[r2SCAN] ZrVP (space group P-62m): K_0 = 169 GPa
[r2SCAN] Ba5NiO2 (space group P-3m1): ΔH_f = -1.27 eV atom⁻¹